DFT results

gaseous IrOI⁺, doublet, cation of: iodooxoiridium; ωB97X-D3(BJ) (remark: a ground state's spin is unsure); Ir-O distance: 1.646 Å; Ir-I distance: 2.410 Å; I-Ir-O angle: 124 degrees